Calculations on gaseous Pt(MeCp)Me2(NH2)⁻ (doublet, rearranged, anion of: amidodimethyl(methylcyclopentadienyl)platinum) with ωB97X-D3(BJ) yield a Hirshfeld atomic charge of Pt of 0.36 e and a Pt Hirshfeld spin population of 0.54.